AgAu2In (P4/mmm) by DFT (PBEsol) → elastic Debye temperature 150.2 K
CsTaOBr₄ (No. 5) by SevenNet-0 (machine-learned potential) → elastic Debye temperature 110.6 K
Rb₂AuBr₃Cl (No. 38) by DFT (PBEsol) → elastic Debye temperature 122.6 K
CaNbSbO₆ (No. 8) by optPBE-vdW → elastic Debye temperature 439.0 K
In3GaP3Sb (Pm) by DFT (PBEsol) → elastic Debye temperature 274.8 K
WPt₂Cu (No. 123) by DFT (PBEsol) → elastic Debye temperature 348.7 K
RaSrBr₄ (No. 166) by DFT (PBEsol) → elastic Debye temperature 141.9 K
YInS₃ (No. 62) by DFT (PBEsol) → elastic Debye temperature 222.8 K
LaNbS₄ (No. 15) by DFT (PBEsol) → elastic Debye temperature 293.9 K
Hf₃Mn₂In (No. 65) by DFT (PBEsol) → elastic Debye temperature 286.2 K
BaZrWO6 (P312) by DFT (PBEsol) → elastic Debye temperature 324.1 K
InAl₄N₅ (No. 119) by hybrid DFT (HSE06) → elastic Debye temperature 737.4 K
Ag₄I₃Cl (No. 221) by GFN1-xTB (tight binding) → elastic Debye temperature 168.6 K
Sc₄PSb₃ (No. 65) by DFT (r2SCAN) → elastic Debye temperature 344.3 K
VZn2Ga (P4/mmm) by hybrid DFT (HSE06) → elastic Debye temperature 458.3 K
BeAg2TiS4 (I-42m) by DFT (PBEsol) → elastic Debye temperature 229.5 K
Cd5HgZn2Te8 (P3m1) by DFT (PBEsol) → elastic Debye temperature 164.8 K
Ga₃AlP₃N (No. 38) by GFN1-xTB (tight binding) → elastic Debye temperature 389.2 K
Rb₄Br₃I (No. 65) by DFT (PBEsol) → elastic Debye temperature 129.8 K
PdCuAl2 (P4/mmm) by DFT (PBEsol) → elastic Debye temperature 387.6 K
ScAgSi (P-6m2) by hybrid DFT (HSE06) → elastic Debye temperature 410.2 K
ScTi₃ (No. 63) by DFT (PBEsol) → elastic Debye temperature 439.8 K
RuTi₂ (No. 139) by DFT (PBEsol) → elastic Debye temperature 470.9 K
Sr₄GeTe₅ (No. 139) by DFT (PBEsol) → elastic Debye temperature 213.0 K